Compound, Case, Method, Remark, Shortest bond length Co-C [Å], Longest bond length Co-C [Å], Bond length Co-Co [Å], Bond length Co-Ti (to the surface) [Å], Height above the adsorbate-free surface's top heavy atom [Å]
clean (100) surface of TiN, "Co atom (in C11H10Co2O5; bonded to 5 C and Co, and to Ti of the surface) of the adsorbed product of the step CCTBA → CO* + C11H10Co2O5* (CCTBA dissociates at its Co-C bond), adsorbed at an areal density of 0.86/nm²", r2SCAN+rVV10, the product may have lower forms, 1.70, 2.19, 2.45, 3.01, 3.0